Computed values

1. InGaZnO₄ in the amorphous state, O atom (bonded to 3 Ga; 3.33 Å from the defect) at an O vacancy (charge +2; the missing O was bonded to 2 In and 1 Zn; nearest metals Zn at 2.0 Å, In at 2.1 Å, In at 2.3 Å, Zn at 2.7 Å and Zn at 3.1 Å): HSE06 on r²SCAN geometries (remark: such values missed their lab check; a learned potential made the glass) oxygen-17 quadrupolar coupling C_Q 4.74 MHz